First-principles data

compound & symmetry & system & functional & remark & result \\
\hline
orthorhombic Sc$_{2}$Si$_{3}$ & Fdd2, orthorhombic & - & TM & - & density of states N(E) averaged over approximately E$_{F}$ ± 0.4 eV 0.385 states/eV per atom \\
trigonal LiBaInCl$_{6}$ & P312, trigonal & Se$_{\mathrm{Cl}}$, Se doping level: 16.7% & MVS & - & total magnetization of the cell 1 μ_B; maximum local spin moment 0.537 μ_B \\
cubic ScPt$_{7}$ & Fm$\bar{3}$m, cubic & neutral Va$_{\mathrm{Pt}}$ (next to 10 Pt and 2 Sc), supercell size: 32 atoms, chemical potential limit: Pt-rich & HSE06 hybrid DFT & doubtful: it includes the strain energy of another functional's geometry & formation enthalpy 1.38 eV \\
monoclinic Na$_{2}$ScCrO$_{4}$ & P2/m, monoclinic & neutral Va$_{\mathrm{O}}$ (3-fold site), 32-site supercell & AK13 & - & total magnetization of the cell 12 μ_B; maximum local spin moment 3.155 μ_B \\
monoclinic MnPt$_{2}$Cu$_{6}$ & C2/m, monoclinic & (100) surface plane, d$_{slab}$ = 10.5 Å & DFT-LDA & not the ground state & magnetic moment per atom 0.42 μ_B/atom \\
triclinic CuCo$_{2}$As$_{2}$O$_{8}$ & P$\bar{1}$, triclinic & (001) surface plane, d$_{slab}$ = 18.7 Å & HISS & - & E$_{vac}$ − E$_{CBM}$ 4.97 eV \\
tetragonal YSc$_{4}$ & I4/mmm, tetragonal & (110) surface plane, d$_{slab}$ = 9.3 Å & rev-vdW-DF2 & - & calculated bandgap 0.00 eV \\
rhombohedral Al$_{6}$Ge$_{5}$ & R$\bar{3}$c, rhombohedral & Cr$_{\mathrm{Al}}$, 1 out of 24 & DFT (PBEsol) & - & substitutional energy 1.50 eV \\